Computed values

Hf(NEtMe)4 adsorbed on bare bixbyite Y2O3(111), coverage 0.52 per nm², intact; r2SCAN+rVV10; deformation energy of the surface 0.63 eV; deformation energy of the adsorbate 1.77 eV; interaction energy of the deformed adsorbate and surface -5.67 eV; nonlocal dispersion term of the adsorption energy -1.11 eV
trisilylamine (TSA) on the bare nickel (111) surface, coverage 1.20 × 10¹⁴ cm⁻², molecular state; r2SCAN+rVV10 (remark: at best metastable, as a reacted form is lower in r2SCAN+rVV10); deformation energy of the surface 0.23 eV; deformation energy of the adsorbate 4.35 eV; interaction energy of the deformed adsorbate and surface -9.04 eV; nonlocal dispersion term of the adsorption energy -0.83 eV
SiH2Cl2 on OH/H-terminated GaN(10-10), one OH per top Ga and one H per top N, coverage 1.01 × 10¹⁴ cm⁻², molecular state; r2SCAN+rVV10 (remark: at best metastable, as a reacted form is lower in r2SCAN+rVV10); deformation energy of the surface 1.02 eV; deformation energy of the adsorbate 2.58 eV; interaction energy of the deformed adsorbate and surface -4.45 eV; nonlocal dispersion term of the adsorption energy -0.39 eV; zero-point energy change on adsorption 0.04 eV; highest harmonic wavenumber of the adsorbate 2311 cm-1
PH3 adsorbed on α-cristobalite SiO2(101) with 4.9 Cl per nm², coverage 0.61 per nm², intact; r2SCAN+rVV10; deformation energy of the surface 0.01 eV; deformation energy of the adsorbate 0.00 eV; interaction energy of the deformed adsorbate and surface -0.23 eV; nonlocal dispersion term of the adsorption energy -0.15 eV; zero-point energy change on adsorption 0.04 eV; highest harmonic wavenumber of the adsorbate 2406 cm-1
CF2 adsorbed at the bare (110) facet of GaP, coverage 0.80 × 10¹⁴ cm⁻², molecular state; r2SCAN+rVV10 (remark: a bond of the surface opens); deformation energy of the surface 1.45 eV; deformation energy of the adsorbate 0.25 eV; interaction energy of the deformed adsorbate and surface -3.10 eV; nonlocal dispersion term of the adsorption energy -0.17 eV; zero-point energy change on adsorption 0.08 eV; highest harmonic wavenumber of the adsorbate 1048 cm-1
pyridine adsorbed on bare Si(111), with adatoms and rest atoms (2×2), coverage 0.65 × 10¹⁴ cm⁻², molecular state; r2SCAN+rVV10; deformation energy of the surface 0.66 eV; deformation energy of the adsorbate 1.57 eV; interaction energy of the deformed adsorbate and surface -3.66 eV; nonlocal dispersion term of the adsorption energy -0.36 eV
SiH2Cl2 adsorbed on the clean Cu(110) surface, coverage 0.93 × 10¹⁴ cm⁻², molecular state; r2SCAN+rVV10 (remark: at best metastable, as a reacted form is lower in r2SCAN+rVV10); deformation energy of the surface 0.13 eV; deformation energy of the adsorbate 3.41 eV; interaction energy of the deformed adsorbate and surface -4.92 eV; nonlocal dispersion term of the adsorption energy -0.47 eV; zero-point energy change on adsorption -0.04 eV; highest harmonic wavenumber of the adsorbate 1448 cm-1
acetylacetone (enol) adsorbed on β-Si3N4(10-10) with 4.5 NH2 and 4.5 NH per nm², coverage 0.76 × 10¹⁴ cm⁻², molecular state; r2SCAN+rVV10 (remark: at best metastable, as a reacted form is lower in r2SCAN+rVV10); deformation energy of the surface 0.05 eV; deformation energy of the adsorbate 0.01 eV; interaction energy of the deformed adsorbate and surface -0.90 eV; nonlocal dispersion term of the adsorption energy -0.46 eV
pyridine adsorbed on AlN(10-10), with one OH on each top Al and one H on each top N, coverage 1.08 × 10¹⁴ cm⁻², molecular state; r2SCAN+rVV10 (remark: the surface is metastable, as it has a lower form); deformation energy of the surface 0.17 eV; deformation energy of the adsorbate 0.01 eV; interaction energy of the deformed adsorbate and surface -0.78 eV; nonlocal dispersion term of the adsorption energy -0.27 eV
ruthenocene on a clean iridium (111) surface, coverage 0.98 × 10¹⁴ cm⁻², molecular state; r2SCAN+rVV10 (remark: partly dissociated, with a bond stretched by over 18%; at best metastable, as a reacted form is lower in r2SCAN+rVV10); deformation energy of the surface 0.51 eV; deformation energy of the adsorbate 6.89 eV
N2 adsorbed at the bare (100) facet of MgO, coverage 0.71 × 10¹⁴ cm⁻², molecular state; r2SCAN+rVV10; deformation energy of the surface 0.01 eV; deformation energy of the adsorbate 0.00 eV; interaction energy of the deformed adsorbate and surface -0.21 eV; nonlocal dispersion term of the adsorption energy -0.09 eV; zero-point energy change on adsorption 0.03 eV; highest harmonic wavenumber of the adsorbate 2420 cm-1
CF2 adsorbed on bare RuO2(110), coverage 0.85 per nm², intact; r2SCAN+rVV10 (remark: the slab's magnetism is unchecked; the slab's magnetism is probably much exaggerated); deformation energy of the surface 1.19 eV; deformation energy of the adsorbate 0.13 eV; interaction energy of the deformed adsorbate and surface -4.28 eV; nonlocal dispersion term of the adsorption energy -0.25 eV; zero-point energy change on adsorption 0.11 eV; highest harmonic wavenumber of the adsorbate 1079 cm-1
O2 adsorbed at the bare (110) facet of IrO2, coverage 0.83 × 10¹⁴ cm⁻², molecular state; r2SCAN+rVV10 (remark: the program warned about an electronic state; the thin slab distorts); deformation energy of the surface 0.98 eV; deformation energy of the adsorbate 0.71 eV; interaction energy of the deformed adsorbate and surface -3.68 eV; nonlocal dispersion term of the adsorption energy -0.21 eV; zero-point energy change on adsorption 0.07 eV; highest harmonic wavenumber of the adsorbate 822 cm-1
Mo(CO)6 adsorbed at the bare (110) facet of GaAs, coverage 0.74 × 10¹⁴ cm⁻², molecular state; r2SCAN+rVV10; deformation energy of the surface 0.01 eV; deformation energy of the adsorbate 0.01 eV; interaction energy of the deformed adsorbate and surface -0.59 eV; nonlocal dispersion term of the adsorption energy -0.38 eV
TaCl5 adsorbed on the clean Ti(0001) surface, coverage 0.84 × 10¹⁴ cm⁻², molecular state; r2SCAN+rVV10 (remark: the slab's magnetism is unchecked; the slab's magnetism is probably much exaggerated; at best metastable, as a reacted form is lower in r2SCAN+rVV10); deformation energy of the surface 0.52 eV; deformation energy of the adsorbate 3.42 eV; interaction energy of the deformed adsorbate and surface -9.86 eV; nonlocal dispersion term of the adsorption energy -0.76 eV; zero-point energy change on adsorption 0.00 eV; highest harmonic wavenumber of the adsorbate 326 cm-1
dicobalt hexacarbonyl tert-butylacetylene adsorbed on chlorinated rutile TiO2(110), with 2.6 terminal Cl and 2.6 bridging Cl per nm², coverage 0.44 per nm², intact; r2SCAN+rVV10; deformation energy of the surface 0.20 eV; deformation energy of the adsorbate 0.14 eV; interaction energy of the deformed adsorbate and surface -1.75 eV; nonlocal dispersion term of the adsorption energy -0.85 eV
SiMe4 adsorbed on bare In0.5Ga0.5As(110), coverage 0.69 × 10¹⁴ cm⁻², molecular state; r2SCAN+rVV10 (remark: the alloy is an ordered stand-in); deformation energy of the surface 0.01 eV; deformation energy of the adsorbate 0.03 eV; interaction energy of the deformed adsorbate and surface -0.55 eV; nonlocal dispersion term of the adsorption energy -0.30 eV
OH/monoclinic ZrO2(001) adsorption system, bare surface, coverage 0.93 × 10¹⁴ cm⁻², molecular state; r2SCAN+rVV10 (remark: the surface is metastable, as it has a lower form; a bond of the surface opens); deformation energy of the surface 2.20 eV; deformation energy of the adsorbate 0.01 eV; interaction energy of the deformed adsorbate and surface -4.74 eV; nonlocal dispersion term of the adsorption energy -0.14 eV; zero-point energy change on adsorption 0.13 eV; highest harmonic wavenumber of the adsorbate 3734 cm-1
EtOH adsorbate on bare TiC(100), coverage 0.82 × 10¹⁴ cm⁻², molecular state; r2SCAN+rVV10; deformation energy of the surface 0.07 eV; deformation energy of the adsorbate 0.02 eV; interaction energy of the deformed adsorbate and surface -0.96 eV; nonlocal dispersion term of the adsorption energy -0.23 eV
MeOH adsorbed on bare Re(0001), coverage 0.95 per nm², intact; r2SCAN+rVV10; deformation energy of the surface 0.05 eV; deformation energy of the adsorbate 0.02 eV; interaction energy of the deformed adsorbate and surface -0.96 eV; nonlocal dispersion term of the adsorption energy -0.26 eV; zero-point energy change on adsorption 0.05 eV; highest harmonic wavenumber of the adsorbate 3695 cm-1
SiH2Cl2 adsorbed on bare tetragonal SrTiO3(001), SrO-ended, coverage 0.83 per nm², intact; r2SCAN+rVV10 (remark: the real surface's reconstruction is left out; a bond of the surface opens); deformation energy of the surface 1.28 eV; deformation energy of the adsorbate 3.33 eV; interaction energy of the deformed adsorbate and surface -7.67 eV; nonlocal dispersion term of the adsorption energy -0.28 eV; zero-point energy change on adsorption 0.04 eV; highest harmonic wavenumber of the adsorbate 2211 cm-1